Q: What does HSE06 on r2SCAN geometries give for an In atom (bonded to 6 O at 2.13 to 2.42 Å) in a-InGaZnO4 (cooling rate 270 K/ps) (quenched structure 4, no defects) (remark: such values missed their lab check, which had only other elements; a learned potential made the glass)?
A: The nuclear quadrupole interaction constant C_Q(¹¹⁵In) is -183 MHz.